formula	symmetry	case	theory	workfunction [eV]
palladium germanide (Pd8Ge)	I4/mmm, #139	(100) face, outermost layer 3 Pd, subsurface 3 Pd	r2SCAN meta-GGA	4.85
YIr2Si2	P4/nmm	(001) surface, ending in Si over 2 Ir	r2SCAN meta-GGA	5.07
indium telluride (In2Te)	P-3m1, #164	(0001) face, outermost layer In, subsurface Te	r2SCAN+rVV10	3.81
gallium titanium oxide (Ga2Ti7O6)	C2/m, #12	(010) face, outermost layer Ga2Ti7O6, subsurface Ga2Ti7O6	r2SCAN meta-GGA	3.36
TiMoCu intermetallic	P4/nmm, #129	(100) face, outermost layer half a layer of TiMoCu, subsurface TiMoCu	r2SCAN meta-GGA	3.68
NdRu2Ge2	I4/mmm	(101) surface, ending in Ge over Ru	r2SCAN meta-GGA	4.61
Mg2Rh3Zn intermetallic	Cmmm, #65	(110) face, outermost layer half a layer of Rh, subsurface Mg, Rh and Zn	r2SCAN meta-GGA	4.02
Y3MgAgAu2Ga2 (102)	Amm2, #38	outermost layer 2 Au, subsurface 2 Y	r2SCAN meta-GGA	3.61
rhodium tin sulfide (RhSnS)	P21/c, #14	(100) face, outermost layer S, subsurface Rh	r2SCAN meta-GGA	5.33
TaP	I41md	(101) surface, ending in half a plane of P over P and Ta	r2SCAN meta-GGA	5.37
thiospinel CuZr2S4 (111)	-	outermost layer Zr, subsurface Cu	r2SCAN meta-GGA	2.64
titanium molybdenum silicide (TiMo5Si2)	P-4m2, #115	(100) face, outermost layer half a layer of Mo, subsurface Mo2Si	r2SCAN meta-GGA	4.32
ruthenium silicide (Ru3Si)	P4/mmm, #123	(100) face, outermost layer 2 Ru, subsurface RuSi	r2SCAN meta-GGA	4.25
thulium ruthenium germanide (TmRuGe)	Pnma, #62	(101) face, outermost layer TmGe, subsurface Tm	r2SCAN meta-GGA	3.22
YNi4Al8 intermetallic	I4/mmm, #139	(101) face, outermost layer Al, subsurface YNi2Al2	r2SCAN meta-GGA	4.13
Ba2YCu4O8 (Y-124)	Cmmm, #65	(010) face, outermost layer Cu, subsurface 2 O	r2SCAN meta-GGA	5.72
calcium bismuth oxide (Ca10Bi4O3)	I4/mmm, #139	(001) face, outermost layer Ca2O, subsurface CaBi	r2SCAN+rVV10	3.23
BaPb	Cmcm	(010) surface, ending in Ba over Pb	r2SCAN meta-GGA	1.92
nickel tin antimonide (Ni4Sn3Sb)	Pmm2, #25	(010) face, outermost layer half a layer of SnSb, subsurface 2 Ni	r2SCAN meta-GGA	4.52
vanadium tungsten phosphide (VWP4)	Cm, #8	(20-1) face, outermost layer P, subsurface P and V	r2SCAN meta-GGA	5.43
nickel gold fluoride (NiAuF)	Cmc21, #36	(041) face, outermost layer half a layer of Ni, subsurface AuF	r2SCAN meta-GGA	4.72
SrGa2 (strontium digallide)	P6/mmm, #191	(0001) face, outermost layer Sr, subsurface 2 Ga	r2SCAN meta-GGA	3.13
scandium vanadium iridium boride (Sc2VIr5B2)	P4/mbm, #127	(110) face, outermost layer half a layer of V, subsurface ScIr2	r2SCAN meta-GGA	4.13
yttrium silicide (Y4Si3)	I-43d, #220	(100) face, outermost layer half a layer of Y, subsurface Si	r2SCAN meta-GGA	2.86
lutetium cobalt boride (LuCo3B2)	P6/mmm, #191	(11-20) face, outermost layer 2 Co, subsurface LuCoB2	r2SCAN meta-GGA	4.22
barium palladium germanide (BaPdGe3)	I4mm, #107	(001) face, outermost layer Pd, subsurface 2 Ge	r2SCAN meta-GGA	4.62
ordered ZnSn0.5Ge0.5N2 (101)	I-4, #82	outermost layer half a layer of Zn, subsurface N and Zn	r2SCAN meta-GGA	5.50
double perovskite NaBa2OsO6 (111)	-	outermost layer Na, subsurface Ba	r2SCAN meta-GGA	1.46
BaPt4Ge12	Im-3	(110) surface, ending in Ge over 2 Ge	r2SCAN meta-GGA	4.00
NbMn2 intermetallic	P63/mmc, #194	(10-11) face, outermost layer Nb, subsurface 2 Mn	r2SCAN meta-GGA	4.03
Ca3Zn2Al4	C2/m	(20-1) surface, ending in Ca over Zn	r2SCAN meta-GGA	2.44
Cu2ZnGeTe2S2 (001)	Fmm2, #42	outermost layer 2 Cu, subsurface 2 S	r2SCAN meta-GGA	5.10